At the LDA level, WMoS4 (P-6m2) shows a V/N of 17 Å^3/atom.

At the PBE+U level, MnFeS<sub>2</sub>O<sub>8</sub> (No. 38) (m/n superlattice, m = 2, n = 2) shows a largest local spin magnetic moment μ<sub>spin</sub> of 4.694 μ_B.

According to PBEsol, Be<sub>4</sub>CuMg (No. 216) has an electronic DOS in a window of about ±0.4 eV centered on the Fermi energy of 0.213 states/eV per atom.

According to LDA, ordered Ta<sub>0.5</sub>Nb<sub>0.5</sub>N (No. 25) has an electronic DOS in a window of about ±0.4 eV centered on the Fermi energy of 0.097 states/eV per atom.

At the r2SCAN level, SrScSi<sub>4</sub> (No. 119) shows a calculated VBM–CBM gap of 0.0 eV.

At the PBE level, PdNiSeTe (No. 156) shows a length of lattice vector a of 3.965 Å, a cell length c of 5.520 Å, a density ρ of 8.215 g/cc, an average nearest-neighbor distance of 2.616 Å and a mean nearest-neighbour (NN) distance of selenium for a coordination number of 6 of 2.663 Å.

At the SCAN level, ordered Ba<sub>0.5</sub>Sr<sub>0.5</sub>PtAs<sub>0.5</sub>P<sub>0.5</sub> (No. 156) (m/n superlattice, m = 1, n = 1) shows an electronic DOS in a window of about ±0.4 eV centered on the Fermi energy of 0.505 states/eV per atom.

According to PET-OMat-S (machine-learned potential), ordered In<sub>0.5</sub>Ga<sub>0.25</sub>Al<sub>0.25</sub>Sb (No. 6) has a Hill shear modulus of 21.38 GPa, a Young's modulus (Voigt–Reuss–Hill average) of 54.57 GPa and a highest phonon frequency at q = 0 for the cell used in the calculation of 282.4 1/cm.

According to PW91, NbMoNi6 (P21/m) (2 + 2 superlattice) has an E<sub>form</sub> of -0.2 eV/atom.

According to PBEsol, ScAlB2N4 (P3m1) (2 + 2 superlattice) has a V/N of 9 Å^3/atom.

According to PET-OMat-S (machine-learned potential), Pd4SnPbGe2 (Pm) (1 + 1 superlattice) has a V/N of 19 Å^3/atom.

According to PET-OMAD-S (machine-learned potential), ordered Cd<sub>0.5</sub>Zn<sub>0.5</sub>Te (No. 156) has an E<sub>form</sub> of -0.4 eV/atom.